| crystal | case | theory | remark | average metal–oxygen bond distance for O bonded to 3 cations on the side with the lower vacuum level [angstrom] | mean net Bader charge of O with 3 nearest-neighbor cations at the face with the lower E_vac [e] | avg. bond length of OH bound to 1 cation (lower-E_vac face) [angstrom] | atoms-in-molecules (AIM) charge averaged over OH species bonded to 1 cation on the face with the lower-lying vacuum level [e] | average cation–OH bond length for OH coordinated to 3 cations on the lower-vacuum-level face [angstrom] | avg. Bader charge of 3-fold cation-coordinated OH on the slab face with lower E_vac [e] |
|---|---|---|---|---|---|---|---|---|---|
| C2/m β-Ga2O3 as a free-standing (100) film of 6 cation layers | hkl for a 12.2 × 3.0 × 5.8 Å cell, 2×1 in-plane cell, +5 H2O per face per 35 Å² | r2SCAN+rVV10 | not checked against measurements; some molecules are loosely bound and turn easily; sensitive to the arrangement of H | 1.93 | -1.30 | 1.93 | -0.67 | 2.12 | -0.66 |